Hf$_2$NiRuSb$_2$ (space group No. 122) by r2SCAN => bulk over shear modulus 1.94, longitudinal sound speed 4.83 km/s, transverse sound speed 2.67 km/s, mean sound speed 2.98 km/s, Debye temperature 328 K, minimum lattice thermal conductivity 0.78 W/(m K)
CrAu$_3$ (space group No. 139) by r2SCAN (remark: metallic, and in good metals electrons carry most of the heat) => bulk over shear modulus 3.36, longitudinal sound speed 3.55 km/s, transverse sound speed 1.64 km/s, mean sound speed 1.84 km/s, Debye temperature 214 K, minimum lattice thermal conductivity 0.57 W/(m K)
BaAg$_6$Se$_4$ (space group No. 139) by r2SCAN => bulk over shear modulus 3.92, longitudinal sound speed 3.28 km/s, transverse sound speed 1.43 km/s, mean sound speed 1.61 km/s, Debye temperature 168 K, minimum lattice thermal conductivity 0.42 W/(m K)
LaRhAuAl$_2$ (space group No. 129) by r2SCAN (remark: metallic, and in good metals electrons carry most of the heat) => bulk over shear modulus 2.36, longitudinal sound speed 4.56 km/s, transverse sound speed 2.37 km/s, mean sound speed 2.65 km/s, Debye temperature 292 K, minimum lattice thermal conductivity 0.71 W/(m K)
AgScS$_2$ (space group No. 12) by r2SCAN => bulk over shear modulus 3.37, longitudinal sound speed 4.50 km/s, transverse sound speed 2.08 km/s, mean sound speed 2.34 km/s, Debye temperature 252 K, minimum lattice thermal conductivity 0.63 W/(m K)
HfMo$_3$Mn$_8$ (space group No. 156) by r2SCAN (remark: metallic, and in good metals electrons carry most of the heat) => bulk over shear modulus 1.20, longitudinal sound speed 5.35 km/s, transverse sound speed 3.36 km/s, mean sound speed 3.70 km/s, Debye temperature 455 K, minimum lattice thermal conductivity 1.1 W/(m K)
LaSb5O12 (space group R-3m) by r2SCAN => bulk over shear modulus 1.55, longitudinal sound speed 5.38 km/s, transverse sound speed 3.17 km/s, mean sound speed 3.52 km/s, Debye temperature 432 K, minimum lattice thermal conductivity 1.1 W/(m K)
KLiCdS$_2$ (space group No. 156) by r2SCAN => bulk over shear modulus 1.74, longitudinal sound speed 4.53 km/s, transverse sound speed 2.59 km/s, mean sound speed 2.87 km/s, Debye temperature 300 K, minimum lattice thermal conductivity 0.66 W/(m K)
Sr3Sb2Te2S4 (space group R-3m) by r²SCAN+rVV10 => bulk over shear modulus 1.63, longitudinal sound speed 3.89 km/s, transverse sound speed 2.26 km/s, mean sound speed 2.51 km/s, Debye temperature 244 K, minimum lattice thermal conductivity 0.50 W/(m K)
Ta$_3$AsSe$_3$ (space group No. 176) by r2SCAN (remark: metallic, and in good metals electrons carry most of the heat) => bulk over shear modulus 1.80, longitudinal sound speed 4.14 km/s, transverse sound speed 2.34 km/s, mean sound speed 2.60 km/s, Debye temperature 279 K, minimum lattice thermal conductivity 0.64 W/(m K)
Zr2NbRu (space group P4/mmm) by r2SCAN (remark: metallic, and in good metals electrons carry most of the heat) => bulk over shear modulus 2.48, longitudinal sound speed 5.26 km/s, transverse sound speed 2.69 km/s, mean sound speed 3.02 km/s, Debye temperature 338 K, minimum lattice thermal conductivity 0.84 W/(m K)
calcium disulphide (space group No. 140) by r2SCAN => bulk over shear modulus 1.59, longitudinal sound speed 6.34 km/s, transverse sound speed 3.71 km/s, mean sound speed 4.12 km/s, Debye temperature 444 K, minimum lattice thermal conductivity 1.0 W/(m K)